Computed values

r²SCAN+rVV10 gives triclinic C24H26Cr (space group P-1, #2) an EFG Vzz (Cr) of -4.11 ×10²¹ V/m², an electric field gradient asymmetry η at the chromium nucleus of 0.34, a modulus of the chromium nuclear quadrupole coupling e²Qq/h of 14.9 MHz and a highest-frequency Cr NQR line of 7.60 MHz. r2SCAN meta-GGA predicts that monoclinic NaLiZrSe3 (space group P21/m, #11) has a cell volume per atom of 24 Å3/atom. r2SCAN meta-GGA gives monoclinic LaAg3Ga (space group Cm, #8) an EFG Vzz (La) of -3.76 ×10²¹ V/m², an electric field gradient asymmetry η at the lanthanum nucleus of 0.58, a modulus of the lanthanum nuclear quadrupole coupling e²Qq/h of 18.7 MHz, a highest-frequency La NQR line of 3.87 MHz, an EFG Vzz (Ga) of 2.57 ×10²¹ V/m² and an electric field gradient asymmetry η at the gallium nucleus of 0.14. HSE06 hybrid DFT gives Ba2V3O8(OH) (space group P21/m) a computed band gap Eg of 3.1 eV. r²SCAN+rVV10 gives monoclinic C12H17OP (space group P21, #4) a closest C–H contact distance of 1.08 Å, a nearest-neighbour spacing d(C–C) of 1.39 Å and a closest P–O contact distance of 1.50 Å. r2SCAN meta-GGA predicts that La2Pd4Zn3 (space group Cmce) has a resistivity × MFP, worst axis of 34.6 ×10⁻¹⁶ Ω m². r²SCAN+rVV10 predicts that triclinic C14H17NO3 (space group P-1, #2) has a closest H–N contact distance of 1.01 Å, a closest H–O contact distance of 1.01 Å, a closest C–H contact distance of 1.08 Å, a closest C–O contact distance of 1.23 Å and a nearest-neighbour spacing d(C–C) of 1.34 Å. r²SCAN shifted to the HSE06 gap predicts that monoclinic Cs2Ca2NpO6 (space group C2/m, #12) has a static refractive index n(0) of 1.80, an electronic dielectric constant of 3.25, a refractive index n (λ = 589 nm) of 1.83, a long-wavelength birefringence of 0.071, a double refraction for 589 nm light of 0.077 and an Abbe number Vd of 38. r2SCAN meta-GGA predicts that Sc4PtZnGa2 (space group R-3m) has an ε″ (interband, 3 eV) of 13 and an ε″ (interband, 5 eV) of 10. r²SCAN+rVV10 shifted to the HSE06 gap gives monoclinic Na3Pr2NdSe6 (space group C2/m, #12) (remark: 4f levels left out) a computed onset–gap separation (E_onset − E_gap) of 0.73 eV, a threshold energy for direct absorption of 10 per micrometer of 3.30 eV, a 589 nm absorption coefficient due to k-conserving transitions of 0.00 per μm and a limiting efficiency of a 0.5-micrometre-thick solar cell based on the direct absorption spectrum of 2.0 %. r²SCAN+rVV10 predicts that Ba4CaLa3Te8 (space group R-3m) (remark: metallic, and in good metals electrons carry most of the heat) has a Pugh ratio (K/G) of 1.84, a compressional wave velocity of 3.64 km/s, a transverse sound velocity of 2.04 km/s, an average sound velocity of 2.27 km/s, a TD of 202 K and a minimum lattice contribution to the thermal conductivity of 0.38 W/mK. r²SCAN+rVV10 gives rhombohedral Ca3YSc3Te8 (space group R-3m, #166) a Fermi-level density of states g(EF) in the presence of SOC of 0.38 per eV per atom.